Simulation summary

- C₂₈H₁₈Cl₆ (P1̄): r2SCAN+rVV10 shifted to the HSE06 gap onset of direct absorption at 1 per μm 4.58 eV, computed onset above band gap 0.02 eV, onset of direct absorption at 10 per μm 4.81 eV, direct absorption at 589 nm 0.00 per μm, efficiency of an ideal solar cell 0.5 μm thick by direct absorption 0.0 %